First-principles data

PET-MAD-S 1.6 (machine-learned potential) predicts that ordered Mg0.4Zn0.6Se (R3m, no. 160) has a shear modulus (Hill average) of 23.47 GPa, a Young's modulus (Hill average) of 61.51 GPa, an elastic constant C11 of 91.81 GPa, an elastic constant C12 of 37.02 GPa, an elastic constant C13 of 31.67 GPa and an elastic constant C33 of 102.7 GPa.